1. gold niobium sulfide AuNbS3 (space group P21/m): rVV10 (remark: without LO-TO splitting) highest-frequency Γ mode without LO–TO splitting 414 cm-1
2. MnFeAl12 (space group Amm2): r2SCAN mean density of states in a window of roughly ±0.4 eV centred on E_F 0.284 states/eV per atom
3. vanadium selenide V3Se4 (space group C2/m), (110) surface plane, 9.6 Å film: PBEsol+DMFT (remark: not the ground state) long-time d-shell moment in the paramagnet (maximum over sites) 2.236 μB, maximum instantaneous local moment of a d shell 2.641 μB
4. InGaZnO4 (space group Cm): HSE06 calculated band gap 2.96 eV [experimental value: InGaZnO4 (R-3m): band gap 3.5 eV (single crystal)]
5. intermetallic ScCu2Al (110) (space group Fm-3m), 8.7 Å film: r2SCAN mean density of states in a window of roughly ±0.2 eV centred on E_F 0.523 states/eV per atom
6. magnesium cadmium zinc sulfide Mg2Cd3ZnS6 (space group P3m1), substitutional In on the Cd site (site 1 of 3), 1 in 12: r2SCAN unit-cell parameter a 4.056 Å, length of lattice vector c 19.94 Å, avg. dopant–NN distance (4 neighbors) 2.603 Å, relative change in volume per atom 0.740 %
7. intermetallic Ta2V3Mo (space group R-3m), neutral Ta-on-vanadium antisite, 24-atom cell, from the pure elements: PBEsol E_f 0.55 eV
8. IrCoPtAl (space group P4mm), (110) surface, 3.9 Å film: SCAN+rVV10 vacuum work function 5.09 eV
9. lanthanum palladium germanide La2PdGe2 (space group C2/m), (010) surface plane, 6.6 Å film: r2SCAN vacuum work function 3.29 eV
10. Cs3RbC4O4 (space group Amm2): HSE06 Rb–neighbour distance averaged over the 9 closest atoms 3.175 Å
11. Ti6NO2 (space group P-31m), (11-20) surface, 5.1 Å film: PBEsol calculated band gap 0.00 eV
12. Mn5Fe2 (space group C2/c), (001) surface, 9.4 Å film: MEAM (force field) surface energy 1.83 J m-2
13. CeTeCl, (001)-cut slab, about 8 Å thick, with Se for the outermost Te: TASK vacuum work function 4.85 eV
14. Sc4InC2S (11-20) (space group P-6m2), 8.4 Å film: r2SCAN mean nearest-neighbour distance 2.335 Å, film thickness t from the outermost nuclear positions 7.565 Å, shortest interatomic distance 2.108 Å
15. uranium vanadium carbide UVC2 (space group Pnma), (100) surface plane, 5.5 Å film: r2SCAN (remark: doubtful: differences from other cells or methods may come from unequal k-meshes, smearings or other settings) largest on-site spin moment 1.789 μB
16. intermetallic Ta4NbW3Ir2 (space group Amm2): PBEsol (remark: doubtful: it relaxed to a cell whose proportions differ from the given one's by over 8%) mean density of states in a window of roughly ±0.4 eV centred on E_F 0.683 states/eV per atom, frequency of the highest optical mode at Γ in the computed cell 245.8 cm-1, alloy formation enthalpy from the I4/mmm parent compounds Ta2W2Ir and Ta2Nb2Ir -21.21 meV/atom